Computed values

crystal	space group	method	remark	highest-frequency Γ mode without LO–TO splitting [cm^-1]
tetragonal Co$_2$HfSi$_2$	I4/mmm	PET-OMAD-S (machine-learned potential)	without LO-TO splitting	527